| compound | system | functional | result |
|---|---|---|---|
| the transition state of the gas-phase protolysis Hf(CH3O)3I + HI → Hf(CH3O)2I2 + CH3OH | singlet path | ωB97X-D3(BJ) | Hf-O distance (breaking bond) 1.99 Å; bond order (Mayer) of the Hf–O bond undergoing cleavage 0.81; H-I distance (breaking bond) 1.69 Å; bond order (Mayer) of the H–I bond undergoing cleavage 0.81; r(Hf–I) for the bond being formed 3.36 Å; Mayer bond order between the bond-forming Hf and I atoms 0.19 |
| gas-phase reaction Hf(CH3O)(MeCp)2(CH3) + cyclo[CH2SiH2CH2SiH2] → Hf(CH2SiH2CH2SiH2OCH3)(MeCp)2(CH3) | second reactant: a molecular model of a carbosilane ring of two Si; surface modeled: a low-k organosilicate | ωB97X-D3(BJ) | product Hf-O distance for the bond that was broken 4.98 Å; Mayer bond index for the cleaved Hf-O bond in the product 0.00; d(Hf–C) of the new bond in the product 2.26 Å; product Mayer bond order for the newly created Hf–C bond 0.93; d(Si–O) of the new bond in the product 1.66 Å; product Mayer bond order for the newly created Si–O bond 1.06 |
| second transition state in the aqueous cleavage of the Hf-O bond of Hf(OH)3-OTi(OH)3 (a cluster model of doped or mixed HfO2) by H3PO4 | 3 further explicit waters, etchant at 1 mol/L, a path on which the metal first binds the new group; at this point: H transfer | B3LYP-D4/C-PCM | distance between the central Hf and the leaving O 2.203 Å; imaginary frequency magnitude 862 cm^-1 |
| reactant adduct in the vapor-phase ligand-exchange step Hf(CH3O)(CH3)3 + Al(CH3)3 → Hf(CH3)4 + Al(CH3O)(CH3)2 | calculated as a singlet | ωB97X-D3(BJ) | distance between the Hf and O atoms whose bond is broken in the reaction 1.91 Å; Mayer bond order of the reaction's scissile Hf–O bond 1.15; distance between the Al and C atoms whose bond is broken in the reaction 2.05 Å; Mayer bond order of the reaction's scissile Al–C bond 0.74; separation of the hafnium and carbon atoms between which the reaction forms a bond 2.58 Å; MBO of the Hf–C bond that forms in the reaction 0.37 |